compound	space group	method	result
tetragonal Pd4Pt4Sb	I4/mmm	r²SCAN	width of the photon-energy range with hyperbolic dispersion 0.00 eV; avg. Im ε_inter for λ from 800 to 2500 nm 59
cubic Ta2WMo	Fm-3m	r²SCAN	R(450 nm) 50 %; R(550 nm) 49 %; R(633 nm) 53 %; R(650 nm) 55 %